DFT-LDA predicts that Zn2SeTe (Pmn21) (Pm order with 50% unlike pairs) has an atomic volume of 24.5 Å³ per atom.